| formula | space group | method | remark | mean electron effective mass [m_e] |
|---|---|---|---|---|
| K$_{2}$CdSiSe$_{4}$ | #121 | HSEsol | - | 0.24 |
| Na3Ag2AuC6 | C2/m | vdW-DF2 | - | 0.37 |
| Al2B3P4Sb | R3m | HSE06 hybrid DFT | - | 0.37 |
| In5AlP4As2 | P3m1 | TASK | doubtful | 0.13 |